harmonic transition-state theory on r²SCAN+rVV10//rev-vdW-DF2 run on HCOOH* → CHOH* + O* on Mo(110) precovered with 4.5 N(CH3)2/nm², periodic surface cell of 1.12 square nanometres (remark: the same calculation in rev-vdW-DF2 missed its lab check on clean surfaces' barriers; the layer rearranges into a higher form than its reference, and a lower one may exist) finished: log10 of the forward rate constant in s⁻¹ (200 °C) = 9.6, log10 of the forward rate constant in s⁻¹ (300 °C) = 10.2, log10 of the forward rate constant in s⁻¹ (400 °C) = 10.6, log10 of the backward rate constant in s⁻¹ (300 °C, per site at unit coverages) = -4.4
r²SCAN on HSE06 geometries run on zircon-type HfO4Si, vacancy-La pair (V_O–La_Hf), charge -2, spin 1/2, about Cs symmetry, nucleus: O with 1 Si at 1.72 Å and 2 Hf at 2.07 to 2.19 Å, 4.34 Å from the atom with the most spin, mean of 2 alike (remark: in a test radical the isotropic part was over 25% off the all-electron value) finished: isotropic ¹⁷O hyperfine coupling a = -23.6 MHz, axial ¹⁷O hyperfine coupling b (A∥ = a + 2b) = -2.44 MHz
HSE06 ΔSCF on r²SCAN geometries run on h-BN in P63/mmc, Al on B's site next to Si on B's site, at the measured lattice, charge -1, atom: Al with 4 N at 1.74 to 2.09 Å, part of the defect (remark: such values missed their lab check, which had only other elements) finished: core-level Al 2p binding-energy shift (relative to Al on B's site at charge 0) = -0.58 eV
HSE06 on r²SCAN geometries run on amorphous phase of In-Ga-Zn-O with 1:4:1 cation stoichiometry, O atom (bonded to 2 Ga and 1 Zn at 1.83 to 1.99 Å) (the lower in coupling of 2 such), pristine structure from quench run 7 (remark: such values missed their lab check; a learned potential made the glass) finished: quadrupole coupling C_Q of ¹⁷O = 5.39 MHz